Calculated properties

HSE06 ΔSCF on r²SCAN+rVV10 geometries predicts that a Ni atom (in C10H10Ni; bonded to 8 C) of reacted NiCp2 (turned into C11H13Ni (with CH3 from the slab, on Si)) on α-cristobalite SiO₂(101) surface with 2.4 OSi(CH3)3 and 2.4 OH groups per nm² (coverage 0.61 per nm²) (remark: not checked against measurements; one of several forms of this termination; other products may be lower; less sure for a transition metal in a compound) has a Ni 2p3/2 chemical shift referenced to the nickel atom bonded to 4 C in the free Ni(CO)₄ molecule of -2.86 eV.